DFT results

Compound  Space group  Case  Functional  Remark  Result
rhombohedral yttrium gold selenide (YAuSe2)  No. 166  keeping the YAuS2 lattice  G0W0+BSE  -  binding energy E_b of the lowest-energy direct exciton 0.258 eV; RI at 589 nm (incl. excitons) 2.800
LaAlCl6  Fm-3m  -  AM05  without LO-TO splitting  highest phonon wavenumber at q = 0 (without LO–TO splitting) 347 cm^-1
monoclinic Cu-Al compound CuAl6  No. 12  -  hybrid DFT (HSE06)  -  mean density of states in a window of roughly ±0.2 eV centred on E_F 0.336 states/eV per atom
tetragonal Mg2SSe  No. 122  -1% (001) biaxial strain  HSE06+BSE  -  RI at 589 nm (incl. excitons) 2.328
tetragonal mercury tin arsenide (HgSnAs2)  No. 122  -  DFT (LDA)  -  volume per atom 27.3 Å³/atom
Be3ZnTe4  P-43m  -  GFN1-xTB (tight binding)  without LO-TO splitting  highest phonon wavenumber at q = 0 (without LO–TO splitting) 621 cm^-1
orthorhombic yttrium aluminum silicide (Y2AlSi2)  No. 71  -  DFT (LDA)  -  frequency of the lowest Γ-point optical mode (negative values denote imaginary frequencies) 145.0 cm^-1
cubic lanthanum cobalt antimonide (La3CoSb)  No. 221  -  DFT-PBEsol  -  frequency of the lowest Γ-point optical mode (negative values denote imaginary frequencies) 51.15 cm^-1